crystal  symmetry  system  theory  remark  relative formation energy of Zr (most stable site = 0) under extreme Ru-rich conditions, at which a native defect forms at no energy cost [eV]  relative formation energy of Zr (most stable site = 0) under extreme Al-rich conditions, at which a native defect forms at no energy cost [eV]  E_f − E_f,min for Zr sites at mid-range chemical potentials [eV]
RuAl (ruthenium aluminide)  Pm-3m, #221  substitutional Zr impurity at the Ru site (Zr_Ru)  RPBE  not checked against measurements; may not be converged with the cell's size  2.40  0.32  1.36